Computed values

C3H6N8 (P-1) (at 1 GPa) was studied in PET-OMAD-S+D3(BJ) (machine-learned potential) (remark: without LO-TO splitting), where its highest zone-center phonon frequency equals 3344 cm-1.